Formula; Space group; Case; Functional; Volume per atom [A^3/atom]
Al5In2Sb6As; R3m; -1.5% biaxial strain in the (0001) plane; r²SCAN; 29